{"compound": "Ta5N6", "space_group": "P63/mcm", "system": "r2SCAN structure", "method": "r2SCAN + Boltzmann transport with a constant relaxation time", "remark": "this method missed its lab check on Hall coefficients for a constant mean free path; a component's sign depends on the scattering that is assumed", "low-field Hall coefficient R0 for H ∥ a at T = 295 K [×10⁻¹⁰ m³/C]": -7.85, "initial slope dρ_H/dB of the ordinary Hall resistivity at 295 K for B ∥ c (negative if electron-like) [×10⁻¹⁰ m³/C]": -2.18, "ordinary RH at 295 K (low-field limit, directional average, negative if electron-like) [×10⁻¹⁰ m³/C]": -5.96}